[RPBE//rev-vdW-DF2] surface reaction Ru(CO)₃_ads → Ru(CO)₂_ads + CO_ads over Ru(101̄5): transition-state energy relative to the adsorbed reactant = 0.01 eV